When K₂PtSbAs (Amm2, No. 38) (no spin) is calculated with DFT (r2SCAN), the E_form is -0.60 eV/atom.
When K2FeF5 (C2/m) is calculated with r²SCAN+U, the E_form is -2.92 eV/atom.
When Rb₂Te (rubidium telluride) (P6₃/m, No. 176) is calculated with r²SCAN+rVV10, the E_form is -1.08 eV/atom.
When Tl2MgF4 (I4/mmm) is calculated with DFT (PBE), the E_form is -2.51 eV/atom.
When SrZrF₆ (strontium hexafluorozirconate) (P2₁/m, No. 11) is calculated with DFT (r2SCAN), the E_form is -4.15 eV/atom.
We ran r²SCAN+rVV10 on Rb3Mn6As5 (P4mm) and found that its E_form is -0.57 eV/atom.
When Sr₃ZnS₄ (R3m, No. 160) is calculated with r²SCAN+rVV10, the E_form is -1.98 eV/atom.
When LiLuS₂ (C2, No. 5) is calculated with DFT (r2SCAN), the E_form is -2.08 eV/atom.
When K₃Mg₄Se₄Br₃ (Amm2, No. 38) is calculated with r²SCANh, the E_form is -1.68 eV/atom.
We ran r²SCAN+U on K2CuFeF6 (I4/mmm) and found that its E_form is -2.60 eV/atom.
We ran DFT (r2SCAN) on KCoF₄ (Cmc2₁, No. 36) and found that its E_form is -2.52 eV/atom.
When Sc2WB6 (R-3m) is calculated with DFT (PBE), the E_form is -0.82 eV/atom.
We ran r²SCAN+U on Tl₃CoO₆ (Cmc2₁, No. 36) and found that its E_form is -0.86 eV/atom.
We ran DFT (PBE) on Y₃Mg₃FeSb₂ (P6̄2m, No. 189) and found that its E_form is -0.55 eV/atom.
When SrCa₂H₄Te (P4mm, No. 99) is calculated with DFT (r2SCAN), the E_form is -0.97 eV/atom.
We ran r²SCAN+rVV10 on MoP₃S₂ (P3̄m1, No. 164) and found that its E_form is -0.47 eV/atom.
We ran r²SCAN+U on MgNiSi2O6 (C2/c) and found that its E_form is -2.76 eV/atom.
When YSbF₈ (P2/m, No. 10) is calculated with DFT (PBE), the E_form is -2.96 eV/atom.
When NaLu₂HF₆ (P3, No. 143) is calculated with hybrid DFT (HSE06), the E_form is -3.47 eV/atom.
When YbAlSi (P6̄m2, No. 187) is calculated with DFT (r2SCAN), the E_form is -0.55 eV/atom.
When TlThF₅ (P1̄, No. 2) is calculated with DFT (r2SCAN), the E_form is -3.73 eV/atom.
When Na3LiLaBr5 (R3m) is calculated with HSEsol, the E_form is -1.64 eV/atom.
We ran r²SCAN+U+rVV10 on NaMn2O3(OH) (P21/m) and found that its E_form is -1.85 eV/atom.
When Mg₃W₂Cl₁₂ (P3̄1m, No. 162) is calculated with r²SCAN+U, the E_form is -1.64 eV/atom.